DFT results

| Crystal | Space group | System | Theory | Result |
|---|---|---|---|---|
| Nb9C3P5SBr | No. 156 | - | r2SCAN+D4 | formation enthalpy -1.0 eV per atom |
| Ga3Pt4Cs | No. 123 | - | r2SCAN+rVV10 | formation enthalpy -0.5 eV per atom |
| Zr2HfSi | No. 86 | - | r²SCAN | density ρ 7.92 g/cc; formation energy ΔE_cp relative to the most competing phases 32 meV/atom; atomization energy per atom 6.19 eV per atom; total density of states (TDOS) at E_F 0.91 per eV per atom |
| Cu2LiAsSe4 | No. 82 | - | HSE06 | formation enthalpy -0.4 eV per atom |
| TaCoB3 | Cmcm | (111) surface, no spin | r²SCAN | work function Φ 4.6 eV |
| Hf2CN | No. 194 | - | r²SCAN | formation enthalpy -1.4 eV per atom |
| Al2Ta3Ti5B8C2 | No. 194 | (0001) face | r²SCAN | surface energy 2.4 J m-2 |
| Bi4Sr9Ba3I4Br8 | No. 12 | - | HSE06 | formation enthalpy -1.8 eV per atom |